RPA@PBEsol run on inverse Heusler Mn2CoSi (space group No. 216) (remark: doubtful: it includes the strain energy of another functional's geometry) finished: formation enthalpy = -0.30 eV per atom
r2SCAN+D3(BJ)-ATM run on fluorite-type tin dioxide finished: formation enthalpy = -1.64 eV per atom; vs measured: SnO2 (tetragonal, P42/mnm): formation enthalpy -577.63 kJ/mol (298 K)
r2SCAN run on monoclinic Sr4BiSbBr2 (space group No. 11), 2/2 superlattice finished: formation enthalpy = -1.70 eV per atom
PET-OMAD-S (machine-learned potential) run on rhombohedral CdHgSe2 (space group No. 166) finished: formation enthalpy = -0.28 eV per atom
PET-MAD-S 1.6 (machine-learned potential) run on orthorhombic MoPtSi (space group No. 62) finished: formation enthalpy = -0.50 eV per atom
MACE-MPA-0+D3(BJ) (machine-learned potential) run on orthorhombic lead hafnate (space group No. 38) finished: formation enthalpy = -2.79 eV per atom
SevenNet-l3i5 (machine-learned potential) run on rhombohedral MgCdSc4O2 (space group No. 166), 1/1 superlattice finished: formation enthalpy = -1.39 eV per atom
PBEsol run on tetragonal Li4Ag (space group No. 87) finished: formation enthalpy = -0.11 eV per atom
optB86b-vdW run on B27 titanium monosilicide (remark: doubtful: it includes the strain energy of another functional's geometry) finished: formation enthalpy = -0.77 eV per atom; vs measured: formation enthalpy -39.2 kcal/mol (298 K)
r2SCAN run on orthorhombic Hf3SnN (space group No. 63) finished: formation enthalpy = -1.05 eV per atom
r2SCAN run on monoclinic TaMoVCrC2 (space group No. 6), 2/2 superlattice finished: formation enthalpy = -0.33 eV per atom
AM05 run on hexagonal Hf2Ru2SiGe (space group No. 187), 1/1 superlattice finished: formation enthalpy = -0.66 eV per atom
r2SCAN run on orthorhombic CuIrAl4 (space group No. 59), 2/2 superlattice finished: formation enthalpy = -0.50 eV per atom
AM05 run on NiAgIn4 (space group P4/nbm), 1 + 1 superlattice finished: formation enthalpy = -0.02 eV per atom
PBEsol run on monoclinic In2Se2TeS (space group No. 8), 1/1 superlattice finished: formation enthalpy = -0.31 eV per atom
LDA run on Ni3GeTe2, two-dimensional (2D) nanosheet (remark: doubtful: it includes the strain energy of another functional's geometry) finished: formation enthalpy = -0.25 eV per atom
MACE-MPA-0 (machine-learned potential) run on hexagonal TiNiIn (space group No. 194) finished: formation enthalpy = -0.24 eV per atom
PBEsol run on tetragonal ZrNb2Cd (space group No. 131) finished: formation enthalpy = 0.10 eV per atom
PBEsol run on chalcopyrite MgSiAs2 (space group I-42d) finished: formation enthalpy = -0.29 eV per atom
r2SCAN+SOC run on orthorhombic Ta5V5Ru2 (space group No. 47), 1/1 superlattice (remark: doubtful: it includes the strain energy of another functional's geometry) finished: formation enthalpy = -0.16 eV per atom
PET-OMat-S (machine-learned potential) run on orthorhombic CsRbCaMgSb2 (space group No. 25), 1/1 superlattice finished: formation enthalpy = -0.69 eV per atom
revTPSS run on hexagonal Ti10VCr (space group No. 189), 1/1 superlattice (remark: doubtful: it includes the strain energy of another functional's geometry) finished: formation enthalpy = 0.12 eV per atom
AM05 run on orthorhombic YGe3 (space group No. 63) (remark: doubtful: it includes the strain energy of another functional's geometry) finished: formation enthalpy = -0.52 eV per atom
PBEsol run on tetragonal LaNbVSi2C (space group No. 123), 1/1 superlattice finished: formation enthalpy = -0.64 eV per atom
HSE06 run on orthorhombic OsRuAl4 (space group No. 26), 1/1 superlattice finished: formation enthalpy = -0.66 eV per atom
PET-OMat-S (machine-learned potential) run on trigonal TaNbCrMoC2 (space group No. 156), 2/2 superlattice finished: formation enthalpy = -0.30 eV per atom
PET-OMat-S (machine-learned potential) run on monoclinic CoPdSi2 (space group No. 4) finished: formation enthalpy = -0.41 eV per atom
HSE06 run on rhombohedral mercury(II) cyanamide (space group No. 166) finished: formation enthalpy = 0.55 eV per atom; vs measured: HgCN2 (phase not stated): formation enthalpy 276 kJ/mol (298 K)
PBEsol run on orthorhombic CsKAgF5 (space group No. 25), 2/2 superlattice finished: formation enthalpy = -1.97 eV per atom
r2SCAN run on chalcopyrite copper aluminum ditelluride finished: formation enthalpy = -0.43 eV per atom
r2SCAN run on cubic HfPdNiAl (space group No. 216) finished: formation enthalpy = -0.72 eV per atom
MACE-MPA-0 (machine-learned potential) run on tetragonal CaYSeS (space group No. 123), 3/3 superlattice finished: formation enthalpy = -1.96 eV per atom